[WC] TiAu2In (P4/mmm) (remark: doubtful: it includes the strain energy of another functional's geometry): E_form = -0.34 eV/atom